Simulation summary

According to r2SCAN+rVV10, Tl2ScSbTe4 [P2/m] has a bulk modulus of 38 GPa.